Simulation summary

| Formula | Case | Functional | Remark | Solute binding energy at the most stable site relative to a substitutional site in bulk Mo, negative if bound [eV] |
|---|---|---|---|---|
| Cl at the coincidence interface of Mo(110) with Ti-terminated TiN(111) | one solute atom per 0.98 nm², matched at 14:13 surface cells, rotated by 0.8°, TiN strained by 0.2% and -2.7% | RPBE | not checked against measurements; an idealized interface, with no sites tried inside the TiN | -1.39 |